Computed values

* Al2O3 on In3GaZn2O8 (both amorphous), In vacancy with added H (charge +1; spin moment 1 μB; 1.6 Å into the amorphous In3GaZn2O8 from the interface; nearest its centre are Zn at 1.1 Å, O at 1.6 Å and O at 2.0 Å) in a stack: PBEsol on HSE06 geometries (remark: atoms' shifts narrowly missed their lab check; one small model of the interface; the passivant doesn't stay bonded at the defect) initial-state Zn 2p binding-energy shift caused by the defect (one atom 1.1 Å from the defect's centre) 0.18 eV, initial-state O 1s binding-energy shift caused by the defect (one atom 1.6 Å from the defect's centre) 1.56 eV, initial-state O 1s binding-energy shift caused by the defect (one atom 2.0 Å from the defect's centre) -0.24 eV, initial-state O 1s binding-energy shift caused by the defect (one atom 2.1 Å from the defect's centre) -0.03 eV, initial-state In 3d binding-energy shift caused by the defect (one atom 2.4 Å from the defect's centre) 0.36 eV, initial-state O 1s binding-energy shift caused by the defect (one atom 2.7 Å from the defect's centre) 0.35 eV
* amorphous HfO2 on amorphous InGaZn4O7, O vacancy (charge +2; 5.5 Å into the amorphous InGaZn4O7 from the interface; nearest its centre are Zn at 2.2 Å, In at 2.4 Å and O at 2.5 Å) in a stack: PBEsol on HSE06 geometries (remark: atoms' shifts narrowly missed their lab check; one small model of the interface; includes a wider rearrangement of the stack) initial-state Zn 2p binding-energy shift caused by the defect (one atom 2.9 Å from the defect's centre) 1.30 eV, initial-state O 1s binding-energy shift caused by the defect (one atom 3.0 Å from the defect's centre, the lower in value of 2 sorts there) 0.17 eV, initial-state O 1s binding-energy shift caused by the defect (one atom 3.0 Å from the defect's centre, the higher in value of 2 sorts there) 0.41 eV, initial-state O 1s binding-energy shift caused by the defect (one atom 3.2 Å from the defect's centre) 0.43 eV, initial-state O 1s binding-energy shift caused by the defect (one atom 3.3 Å from the defect's centre) 0.97 eV, initial-state Zn 2p binding-energy shift caused by the defect (one atom 3.4 Å from the defect's centre, the lower in value of 2 sorts there) 0.16 eV